First-principles data

We ran LDA on the In(S)^× defect in In2SeS [P-3m1] (-1.5% biaxial (0001) strain, 32-atom supercell, elemental reference states) (remark: doubtful: it includes the strain energy of another functional's geometry) and found that its formation energy E_f is 3.0 eV.

When the Vac(As)^× defect (site 4 of 4) in In3As2Sb [Pm] (supercell size: 24 atoms, reference: pure elements) is calculated with PBE, the formation energy E_f is 2.1 eV.